Calculated properties

| compound | symmetry | method | remark | energy of mixing from Ga5As3Se3 and Ga5Sb3Se3 in the Pmm2 structure [meV/atom] |
|---|---|---|---|---|
| Ga5SbAs2Se3 | Pmm2 | LDA | doubtful: it includes the strain energy of another functional's geometry | 6.919 |